BaCu4Ga4 (space group I4/m) was studied in r2SCAN meta-GGA, where its Bader volume averaged over Ba sites equals 27.9 Å^3, its Bader volume averaged over Cu sites equals 17.1 Å^3 and its Bader volume averaged over Ga sites equals 16.7 Å^3.

CaNi4Ge (space group Cmmm, orthorhombic) was studied in r2SCAN meta-GGA, where its Bader volume averaged over Ca sites equals 12.2 Å^3, its Bader volume averaged over Ni sites equals 13.6 Å^3 and its Bader volume averaged over Ge sites equals 16.1 Å^3.

RbCuScSe3 (space group Cmcm, orthorhombic) was studied in r2SCAN+rVV10, where its Bader volume averaged over Rb sites equals 26.8 Å^3, its Bader volume averaged over Cu sites equals 13.7 Å^3, its Bader volume averaged over Sc sites equals 10.6 Å^3 and its Bader volume averaged over Se sites equals 32.8 Å^3.

CaSnS2F (space group P4/nmm, tetragonal) was studied in r2SCAN+rVV10, where its Bader volume averaged over Ca sites equals 12.0 Å^3, its Bader volume averaged over Sn sites equals 18.9 Å^3, its Bader volume averaged over S sites equals 28.0 Å^3 and its Bader volume averaged over F sites equals 12.2 Å^3.